Formula, Symmetry, Case, Functional, Remark, Initial-state contribution to the Ir 4f core-level shift relative to interstitial Ir in charge state -3 [eV]
beta-Si₃N₄, P6₃/m, "Ir interstitial, charge +3, atom: Ir with 6 N at 2.27 Å and 6 Si at 2.84 Å, part of the defect", r2SCAN ΔSCF, "such values missed their lab check, which had only other elements; the frozen core may make Ir's shifts too large", 7.44